Computed values

Calculations on the gas-phase dissociative electron attachment e⁻ + CuH(hfac) → Cu(hfac)⁻ + H (hfac: hexafluoroacetylacetonato) with B2GP-PLYP-D3(BJ)//ωB97X-D3(BJ) (remark: not checked against measurements; the double hybrid and the other functionals disagree) yield a 0 K thermochemical threshold energy of -0.42 eV.
With PBE0-D3(BJ)//ωB97X-D3(BJ), we obtain for the gas-phase ion-pair formation e⁻ + SnF4(thf) → SnF3(thf)⁺ + F⁻ + e⁻ (thf: tetrahydrofuran) (remark: not checked against measurements) a 0 K thermochemical threshold energy of 8.81 eV.
Calculations on the gas-phase dissociative ionization e⁻ + Hf(NEtMe)2 → Hf(NEtMe) + NEtMe⁺ (rearranged) + 2 e⁻ with r²SCAN-D4//ωB97X-D3(BJ) (remark: not checked against measurements) yield a 0 K thermochemical threshold energy of 8.90 eV.
Calculations on the gas-phase ion-pair formation e⁻ + BEtCl → BEt⁺ (rearranged) + Cl⁻ + e⁻ with ωB97M-V//ωB97X-D3(BJ) (remark: not checked against measurements) yield a 0 K thermochemical threshold energy of 8.97 eV.
Calculations on the gas-phase dissociative electron attachment e⁻ + CrCl3 → CrCl2⁻ + Cl with ωB97M-V//ωB97X-D3(BJ) (remark: not checked against measurements) yield a 0 K thermochemical threshold energy of 0.29 eV.
With PBE0-D3(BJ)//ωB97X-D3(BJ), we obtain for the gas-phase dissociative ionization e⁻ + AlClI → AlI + Cl⁺ + 2 e⁻ (remark: not checked against measurements) a 0 K thermochemical threshold energy of 16.16 eV.
With r²SCAN-D4//ωB97X-D3(BJ), we obtain for the gas-phase ion-pair formation e⁻ + Co(tBu-dad) → Co⁺ + tBu-dad⁻ + e⁻ (tBu-dad: 1,4-di-tert-butyl-1,4-diazabutadiene) (remark: not checked against measurements; a ground state's spin is unsure) a 0 K thermochemical threshold energy of 9.90 eV.
Calculations on dissociative electron attachment to gas-phase SnO producing Sn⁻ and O with r²SCAN-D4//ωB97X-D3(BJ) (remark: not checked against measurements) yield a 0 K thermochemical threshold energy of 4.08 eV.
With ωB97M-V//ωB97X-D3(BJ), we obtain for the gas-phase dissociative ionization e⁻ + SiEtF3 → SiF3 + C2H5⁺ + 2 e⁻ (remark: not checked against measurements) a 0 K thermochemical threshold energy of 12.23 eV.
Calculations on the gas-phase ion-pair formation e⁻ + CH2tBu → tBu⁺ + CH2⁻ + e⁻ (parent molecule: neopentyl radical) with B2GP-PLYP-D3(BJ)//ωB97X-D3(BJ) (remark: not checked against measurements) yield a 0 K thermochemical threshold energy of 10.12 eV.
Calculations on the gas-phase ion-pair formation e⁻ + SiH2(OtBu) → SiH(OtBu)⁺ + H⁻ + e⁻ with B2GP-PLYP-D3(BJ)//ωB97X-D3(BJ) (remark: not checked against measurements) yield a 0 K thermochemical threshold energy of 9.71 eV.
With r²SCAN-D4//ωB97X-D3(BJ), we obtain for dissociative electron ionisation of isolated GaH(NH2) (products: GaH, NH2⁺, 2 e⁻) (remark: not checked against measurements) a 0 K thermochemical threshold energy of 13.36 eV.